First-principles data

Q: What does HSE give for pseudowollastonite-type BaGeO3 (space group C2/c)?
A: The V/N is 18 Å³ per atom.